Calculated properties

crystal	symmetry	system	theory	result
CoB	Pnma, #62	+3% (010) biaxial strain	DFT-LDA	N(E) within ~0.2 eV of E<sub>F</sub> 0.312 states/eV per atom; E<sub>strained</sub> − E<sub>unstrained</sub> 20.87 meV/atom; avg. in-plane stress (+ = tension) 14.16 GPa
Cr<sub>3</sub>Si	Fm-3m, #225	lattice fixed to that of Co<sub>3</sub>Si	DFT-LDA	N(E) within ~0.2 eV of E<sub>F</sub> 0.921 states/eV per atom; average Fermi velocity 3.077 10⁵ m/s; largest on-site spin moment 0.000 μB